Simulation summary

With r²SCAN, we obtain for YMg<sub>6</sub>Ag<sub>6</sub> (space group Immm) a colour CIELAB (L*) of 89, a colour CIELAB (a*) of 1, a colour CIELAB (b*) of 10 and a colour CIELAB (C*) of 11. With r²SCAN, we obtain for Ca<sub>5</sub>YMg<sub>6</sub> (space group Immm) a colour CIELAB (L*) of 79, a colour CIELAB (a*) of 3, a colour CIELAB (b*) of 2 and a colour CIELAB (C*) of 4.